Calculated properties

compound; symmetry; system; method; remark; result
carbon nitride imide (HC₂N₃); -; (110) surface, 3.9 Å thick; DFT-PBEsol; -; ionization potential 6.4 eV
LaRuSn; No. 12; -; DFT-r2SCAN; -; N(E) within ~0.2 eV of E_F 0.398 states/eV per atom
TiCoPtAl; No. 119; neutral Ti_{Al}, 32-atom host supercell; DFT-r2SCAN; -; "DOS spin polarization near E_F 26.93 %; largest on-site spin moment 0.966 μ_B"
Ge4RuP4; P1; -; DFT-HSE06; -; "calculated maximum gap around the Fermi energy 1.928 eV; calculated energy gap between occupied and unoccupied states 1.928 eV"
Ta5Fe; P4/mmm; (110) surface, 4.5 Å film; DFT-r2SCAN; doubtful: it includes the strain energy of another functional's geometry; surface energy per unit area 2.6 J m⁻²
ScAg₈; No. 139; -; HSE12s; -; N(E) within ~0.4 eV of E_F 0.394 states/eV per atom
L21 Co₂FeAl; -; Cd_{Al}, 1/8 substitution; DFT-r2SCAN; -; "N(E) within ~0.4 eV of E_F 0.473 states/eV per atom; DOS spin polarization near E_F -24.11 %; largest on-site spin moment 2.974 μ_B"
In₂Ga₄Te₃S₃; -; Sb_{Te} (next to 3 Ga) in a sheet, 1/9 substitution; DFT-r2SCAN; -; "lattice parameter a 3.866 angstrom; b-axis length 22.86 angstrom; vertical distance between the top and bottom atoms 5.606 angstrom; average distance from the dopant site to its 3 nearest neighbors 2.693 angstrom; relative change in area per atom -1.521 %"
In₂S; No. 166; Tl_{In} (3-fold site), 1/16 substitution; DFT-HSE06; -; N(E) within ~0.4 eV of E_F 0.287 states/eV per atom
LaPdGaAl(11-20) slab; No. 160; 4.2 Å thick; r2SCAN+SOC; -; N(E) within ~0.2 eV of E_F 1.158 states/eV per atom
SnGeIn₄Se₈; No. 160; neutral Sn_{In} (6-fold site), supercell size: 28 atoms, reference: pure elements; DFT-HSE06; doubtful: it includes the strain energy of another functional's geometry; defect formation energy 0.8 eV
AgPb₂ClBr₄; No. 12; In_{Pb}, 1/6 substitution; DFT-PBEsol; -; "net spin magnetic moment per cell 0.995 μ_B; largest on-site spin moment 0.313 μ_B"